According to HSE, AlC3Ti2W2 in P-6m2 has an electronic DOS in a window of about ±0.4 eV centered on the Fermi energy of 0.388 states/eV per atom.

According to PET-OMat-S (machine-learned potential), Al9GaMn3 in Cc (distant pair) has a defect pairing energy (negative when pairing is favourable) of 0.009 eV.

At the r²SCAN level, the (11-20) facet of AuCu2La in R3m (8.6 Å thick film) shows an electronic DOS in a window of about ±0.2 eV centered on the Fermi energy of 0.580 states/eV per atom.

According to r²SCAN+SOC, the (11-20) surface of AgGaTe2 in R3m (8.9 Å film) has a valence band maximum below the vacuum level of 5.17 eV.

At the HSE level, La substituting for Ta in beta-TaNO in P21/c (1 in 8) shows a cell length a of 5.190 Å, a unit-cell parameter b of 4.974 Å, a c-axis length of 5.391 Å, a ⟨d_NN⟩ (dopant site, 7-fold coordination) of 2.503 Å and a ΔV/V (per-atom volumes) of 8.934 %.

At the GGA-PBEsol level, a (101) film of Fe3PdPt2 (thickness ≈ 10 Å, indexed as {301} in the underlying tetragonal cell, Mn substituted for the outermost Pt) shows an E_vac − E_F of 4.26 eV.

At the HSE level, the point defect Ni_Co (3-fold site) in B6Co21Mn2 in Fm-3m (site fraction 1/21) (remark: doubtful: the cells may be in different spin or electronic states, so their differences needn't come from the stated change) shows an electronic DOS in a window of about ±0.4 eV centered on the Fermi energy of 0.211 states/eV per atom, a DOS spin polarization near E_F of -9.71 % and a total spin magnetic moment of the cell of 42.01 μ_B.

At the HSE level, the (10-10) facet of Cu2In3Mg3Rh in P-62m (13.1 Å thick film) (remark: doubtful: it includes the strain energy of another functional's geometry) shows a surface energy of 0.86 J/m2.

According to r²SCAN+rVV10, the point defect V_Co× (site 3 of 3) in Co2FeHf3 in P-3m1 (36 atoms/cell) has an electronic DOS in a window of about ±0.4 eV centered on the Fermi energy of 0.475 states/eV per atom, a DOS spin polarization near E_F of 41.07 %, a total spin magnetic moment of the cell of 10.68 μ_B and a highest spin moment of any atom of 1.296 μ_B.

At the MACE-MPA-0 (machine-learned potential) level, Ir substituting for Mg in chalcopyrite MgSiP2 in I-42d (1 in 10) shows a substitution energy of 1.29 eV.

According to r²SCAN, the (110) facet of Cu2GaY2 in Cmmm (11.6 Å thick film) has an E_vac − E_F of 3.02 eV.

At the r²SCAN+rVV10 level, a sheet of ITaTe4 in P-1 (2 monolayers) shows an E_vac − E_CBM of 4.62 eV.

According to r²SCAN, Bi3InTe6 in Cmc21 has a cell length a of 12.45 Å, a unit-cell parameter b of 15.77 Å and a c-axis length of 7.451 Å.

At the r²SCAN level, the (100) facet of Cu2MgY2 in P4/mbm (7.6 Å thick film) shows a mean distance to the closest neighbouring atom of 2.701 Å, a film thickness (nucleus to nucleus) of 6.190 Å and a smallest interatomic separation of 2.556 Å.

According to SCAN, the (11-20) surface of Pb2SnSeTe2 in P3m1 (11.1 Å film) has an E_vac − E_CBM of 3.98 eV.

At the rev-vdW-DF2 level, the (100) facet of Ir2NbTiY in I-4m2 (4.3 Å thick film) (remark: doubtful: it includes the strain energy of another functional's geometry) shows a surface energy of 2.01 J/m2.